{"compound": "TaSiI3Cl5", "space_group": "Pm", "method": "r2SCAN+rVV10", "mass density [g/cm³]": 3.73, "signed distance to the hull of all other phases (positive above) [meV per atom]": 36, "cohesive energy (E_coh) [eV per atom]": 3.54}
{"compound": "CoCsO2", "space_group": "No. 64", "method": "r2SCAN+U", "mass density [g/cm³]": 4.81, "signed distance to the hull of all other phases (positive above) [meV per atom]": -24}
{"compound": "NiO2", "space_group": "No. 58", "method": "GGA-PBE", "mass density [g/cm³]": 5.64, "signed distance to the hull of all other phases (positive above) [meV per atom]": 118, "cohesive energy (E_coh) [eV per atom]": 4.25, "DOS at EF [per eV per atom]": 0.60}
{"compound": "NiScSi2", "space_group": "No. 63", "method": "r²SCAN", "mass density [g/cm³]": 4.72, "signed distance to the hull of all other phases (positive above) [meV per atom]": 97, "cohesive energy (E_coh) [eV per atom]": 5.18, "DOS at EF [per eV per atom]": 0.59}